DFT results

Task: estimate the ωB97M-V/SMD//B3LYP-D4 result for the aqueous cleavage of the Ga-As bond of Ga(OH)2(H2O)-AsH2 (a cluster model of GaAs) by HF (2 further explicit waters, etchant at 1 mol/L, a path on which the metal first binds the new group) (remark: this method missed its lab check; the change with temperature is unreliable; the metal has fewer neighbors than in many solids, so may react far more easily than its film; the metal may hold too few waters; ωB97M-V's barriers on metals are below measured ones).
Answer: Δ‡G at 80 °C (greatest increase from the reactants or any preceding local minimum) 80.0 kJ mol⁻¹ and log10 of the pseudo-first-order Eyring rate constant per bond in s⁻¹ at 80 °C and 1 mol/L etchant 1.0

Task: estimate the ωB97M-V/SMD//B3LYP-D4 result for Si-Si bond cleavage in Si(SiH3)(OH)2-SiH3 (a cluster model of silicon) by HF in aqueous solution (2 further explicit waters, etchant at 1 mol/L, associative path) (remark: this method missed its lab check; the change with temperature is unreliable).
Answer: Δ‡G at 80 °C (greatest increase from the reactants or any preceding local minimum) 88.9 kJ mol⁻¹ and log10 of the pseudo-first-order Eyring rate constant per bond in s⁻¹ at 80 °C and 1 mol/L etchant -0.3

Q: What does ωB97M-V/SMD//B3LYP-D4 give for the aqueous oxidation of the Ge-Si bond of GeH3-SiH3 (a cluster model of SiGe) by H2SO5 (3 further explicit waters, etchant at 1 mol/L, its parts already together, one-step oxidation) (remark: this method missed its lab check; the change with temperature is unreliable; ωB97M-V's barriers for Ge and SiGe are far above those from measured etch rates)?
A: The Δ‡G at 80 °C (greatest increase from the reactants or any preceding local minimum) is 140.8 kJ mol⁻¹, the log10(k_Eyring/s⁻¹) per bond at 80 °C with 1 mol/L pre-associated etchant is -8.0, the Δ‡G at 130 °C (greatest increase from the reactants or any preceding local minimum) is 149.3 kJ mol⁻¹ and the log10(k_Eyring/s⁻¹) per bond at 130 °C with 1 mol/L pre-associated etchant is -6.4.

Q: What does ωB97M-V/SMD//B3LYP-D4 give for the aqueous cleavage of the Si-Si bond of SiH(OSiH3)(SiH3)-SiH3 (a cluster model of silicon's native oxide) by OH⁻ with N(CH3)4⁺ (3 further explicit waters, etchant at 1 mol/L, its parts already together, associative path) (remark: this method missed its lab check; the change with temperature is unreliable; rough, as its top isn't a saddle)?
A: The Δ‡G at 80 °C (greatest increase from the reactants or any preceding local minimum) is 34.3 kJ mol⁻¹ and the log10(k_Eyring/s⁻¹) per bond at 80 °C with 1 mol/L pre-associated etchant is 7.8.

Task: estimate the ωB97M-V/SMD//B3LYP-D4 result for the breaking of the In-O bond by HCl(aq) in indium silicate modeled as the cluster In(OH)2(H2O)-OSi(OH)3 (3 further explicit waters, etchant at 1 mol/L, its parts already together, a path on which the metal first binds the new group) (remark: this method missed its lab check; the change with temperature is unreliable; the metal has fewer neighbors than in many solids, so may react far more easily than its film; the metal may hold too few waters; ωB97M-V's barriers on metals are below measured ones; forms with a further bridge, which can be much lower, were left out).
Answer: Δ‡G at 80 °C (greatest increase from the reactants or any preceding local minimum) 32.7 kJ mol⁻¹ and log10(k_Eyring/s⁻¹) per bond at 80 °C with 1 mol/L pre-associated etchant 8.0

Task: estimate the ωB97M-V/SMD//B3LYP-D4 result for aq. H2O2 oxidation of In(OH)2(H2O)-SbH2 (In-Sb bond, InSb cluster model) (3 further explicit waters, etchant at 1 mol/L, multistep oxidation) (remark: this method missed its lab check; the change with temperature is unreliable; probably too high, as this functional overestimates saddles with a long O-O bond; the metal has fewer neighbors than in many solids, so may react far more easily than its film; the metal may hold too few waters; ωB97M-V's barriers on metals are below measured ones).
Answer: Δ‡G at 80 °C (greatest increase from the reactants or any preceding local minimum) 112.4 kJ mol⁻¹ and log10 of the pseudo-first-order Eyring rate constant per bond in s⁻¹ at 80 °C and 1 mol/L etchant -3.8

Task: estimate the ωB97M-V/SMD//B3LYP-D4 result for the aqueous oxidation of the Si-Si bond of Si(OH)3-SiH2PH2 (a cluster model of phosphorus-doped silicon) by H2O2 (3 further explicit waters, etchant at 1 mol/L, multistep oxidation) (remark: this method missed its lab check; the change with temperature is unreliable).
Answer: Δ‡G at 80 °C (greatest increase from the reactants or any preceding local minimum) 116.0 kJ mol⁻¹ and log10 of the pseudo-first-order Eyring rate constant per bond in s⁻¹ at 80 °C and 1 mol/L etchant -4.3

Task: estimate the ωB97M-V/SMD//B3LYP-D4 result for aqueous-phase scission of the scandium–oxygen bond in ScCl2(H2O)-OSc(OH)2(H2O) (a molecular model for Sc2O3) by H3PO4 (3 further explicit waters, etchant at 1 mol/L, a path on which the metal first binds the new group) (remark: this method missed its lab check; the change with temperature is unreliable; the metal has fewer neighbors than in many solids, so may react far more easily than its film; the metal may hold too few waters; ωB97M-V's barriers on metals are below measured ones; forms with a further bridge, which can be much lower, were left out).
Answer: Δ‡G at 80 °C (greatest increase from the reactants or any preceding local minimum) 48.1 kJ mol⁻¹, log10 of the pseudo-first-order Eyring rate constant per bond in s⁻¹ at 80 °C and 1 mol/L etchant 5.8, Δ‡G at 160 °C (greatest increase from the reactants or any preceding local minimum) 50.8 kJ mol⁻¹ and log10 of the pseudo-first-order Eyring rate constant per bond in s⁻¹ at 160 °C and 1 mol/L etchant 6.8

Q: What does ωB97M-V/SMD//B3LYP-D4 give for HF2⁻ attack on a Ti(OH)F2-OTi(OH)3 cluster representing TiO2 with Ti–O bond rupture in aqueous medium (3 further explicit waters, etchant at 1 mol/L, a path on which the metal first binds the new group) (remark: this method missed its lab check; the change with temperature is unreliable; the metal has fewer neighbors than in many solids, so may react far more easily than its film; the metal may hold too few waters; ωB97M-V's barriers on metals are below measured ones; forms with a further bridge, which can be much lower, were left out)?
A: The Δ‡G at 80 °C (greatest increase from the reactants or any preceding local minimum) is 67.3 kJ mol⁻¹ and the log10 of the pseudo-first-order Eyring rate constant per bond in s⁻¹ at 80 °C and 1 mol/L etchant is 2.9.

Q: What does ωB97M-V/SMD//B3LYP-D4 give for the aqueous cleavage of the Si-O bond of Si(OH)2-O in the ring Si(OH)2O(SiH2O)3 (a cluster model of SiO2) by HF with H3PO4 (3 further explicit waters, etchant at 1 mol/L, its parts already together, associative path) (remark: this method missed its lab check; the change with temperature is unreliable)?
A: The Δ‡G at 80 °C (greatest increase from the reactants or any preceding local minimum) is 69.0 kJ mol⁻¹, the log10(k_Eyring/s⁻¹) per bond at 80 °C with 1 mol/L pre-associated etchant is 2.7, the Δ‡G at 160 °C (greatest increase from the reactants or any preceding local minimum) is 87.5 kJ mol⁻¹ and the log10(k_Eyring/s⁻¹) per bond at 160 °C with 1 mol/L pre-associated etchant is 2.4.

Task: estimate the ωB97M-V/SMD//B3LYP-D4 result for H3O⁺-assisted Si–O bond cleavage by H3PO4 in the low-k organosilicate cluster model Si(CH3)2(OH)-OSi(OH)3 in aqueous solution (3 further explicit waters, etchant at 1 mol/L, its parts already together, associative path) (remark: this method missed its lab check; the change with temperature is unreliable).
Answer: Δ‡G at 80 °C (greatest increase from the reactants or any preceding local minimum) 109.3 kJ mol⁻¹, log10(k_Eyring/s⁻¹) per bond at 80 °C with 1 mol/L pre-associated etchant -3.3, Δ‡G at 160 °C (greatest increase from the reactants or any preceding local minimum) 126.4 kJ mol⁻¹ and log10(k_Eyring/s⁻¹) per bond at 160 °C with 1 mol/L pre-associated etchant -2.3

Task: estimate the ωB97M-V/SMD//B3LYP-D4 result for the breaking of the Si-Si bond by HF in aqueous solution (SiGe modeled as the cluster Si(OH)3-Si(GeH3)3) (3 further explicit waters, etchant at 1 mol/L, associative path) (remark: this method missed its lab check; the change with temperature is unreliable).
Answer: Δ‡G at 80 °C (greatest increase from the reactants or any preceding local minimum) 69.7 kJ mol⁻¹ and log10 of the pseudo-first-order Eyring rate constant per bond in s⁻¹ at 80 °C and 1 mol/L etchant 2.6

Q: What does ωB97M-V/SMD//B3LYP-D4 give for hydrolysis of SiF3–OSiF3 (a cluster mimicking SiO2) at the Si–O bond promoted by H3PO4(aq) (3 further explicit waters, etchant at 1 mol/L, associative path) (remark: this method missed its lab check; the change with temperature is unreliable)?
A: The Δ‡G at 80 °C (greatest increase from the reactants or any preceding local minimum) is 40.5 kJ mol⁻¹, the log10 of the pseudo-first-order Eyring rate constant per bond in s⁻¹ at 80 °C and 1 mol/L etchant is 6.9, the Δ‡G at 160 °C (greatest increase from the reactants or any preceding local minimum) is 55.8 kJ mol⁻¹ and the log10 of the pseudo-first-order Eyring rate constant per bond in s⁻¹ at 160 °C and 1 mol/L etchant is 6.2.

Task: estimate the ωB97M-V/SMD//B3LYP-D4 result for aqueous Hf-O scission with H2O2 as the etching species (no O-O cleavage, Hf(OH)F2-OHf(OH)3 cluster for HfO2) (3 further explicit waters, etchant at 1 mol/L, a path on which the metal first binds the new group) (remark: this method missed its lab check; the change with temperature is unreliable; the metal has fewer neighbors than in many solids, so may react far more easily than its film; the metal may hold too few waters; ωB97M-V's barriers on metals are below measured ones; forms with a further bridge, which can be much lower, were left out).
Answer: Δ‡G at 80 °C (greatest increase from the reactants or any preceding local minimum) 67.8 kJ mol⁻¹ and log10 of the pseudo-first-order Eyring rate constant per bond in s⁻¹ at 80 °C and 1 mol/L etchant 2.8

Q: What does ωB97M-V/SMD//B3LYP-D4 give for the aqueous cleavage of the Si-H bond of SiH(CH3)2-H (a cluster model of hydrogen-rich SiC or SiCO) by HF (3 further explicit waters, etchant at 1 mol/L, direct path with no adduct) (remark: this method missed its lab check; the change with temperature is unreliable)?
A: The Δ‡G at 80 °C (greatest increase from the reactants or any preceding local minimum) is 116.6 kJ mol⁻¹ and the log10 of the pseudo-first-order Eyring rate constant per bond in s⁻¹ at 80 °C and 1 mol/L etchant is -4.4.

Q: What does ωB97M-V/SMD//B3LYP-D4 give for the aqueous cleavage of the Si-O bond of Si(OSiH3)F2-OSiH3 (a cluster model of SiO2) by NH2OH (by its O) (3 further explicit waters, etchant at 1 mol/L, associative path) (remark: this method missed its lab check; the change with temperature is unreliable)?
A: The Δ‡G at 80 °C (greatest increase from the reactants or any preceding local minimum) is 63.3 kJ mol⁻¹.